First-principles data

AlSiSe (R-3m), (0001) surface, against: TiO2 by band alignment (HSE06, as a correction to r²SCAN+rVV10) → HSE06 conduction band offset at the most stable surface relative to rutile TiO2 1.45 eV, energy barrier for hole transfer from rutile-phase TiO2 calculated with HSE06 -3.07 eV, limiting carrier injection barrier from rutile TiO2 (HSE06) -3.07 eV
MoAlSi (P3_212) by r²SCAN, from the Fermi surface → mean plasma frequency 2.98 eV